First-principles data

Formula  Symmetry  Functional  Result
Be3ZnSe4(100) surface  P-4m2  r2SCAN+rVV10  surface energy σ 0.65 J/m^2
Al8BeZn3O16  P6_3mc  r2SCAN  D_calc 4.39 g/cm3; E_hull (compound itself excluded from the hull) 14 meV/atom; atomisation energy per atom 5.90 eV atom⁻¹